compound, symmetry, method, result
Cu1 Ga1 Si1 Te4, I4̄, r2SCAN+rVV10, formation energy -0.21 eV per atom
Ag1 Ba4 Cu3 F4 S4, P4/nmm, HSE06 hybrid DFT, calculated band gap 2.14 eV
DyTm₃O₆ (dysprosium thulium oxide), Ibca, r2SCAN meta-GGA, formation energy -3.99 eV per atom
BaYAgSe₃ (barium yttrium silver selenide), Cmcm, r2SCAN meta-GGA, D_calc 5.80 g/cc; energy above the lowest-energy combination of other phases -15 meV atom⁻¹; E_coh per atom 4.58 eV per atom